Calculated properties

[r2SCAN+rVV10] Sr2MgPd4Bi3 [P-4m2]: wavelength (dip in reflectance) = 440 nm, reflectance (dip in reflectance) = 31 %